Computed values

W substituting for Al at the Σ5 (310)[001] symmetric tilt grain boundary in CsCl-type RuAl, substituting for Al 2.5 Å from the boundary plane, one solute atom per 0.84 nm² by r2SCAN meta-GGA (remark: not checked against measurements) => segregation energy from a substitutional site in bulk RuAl (negative if bound) 0.90 eV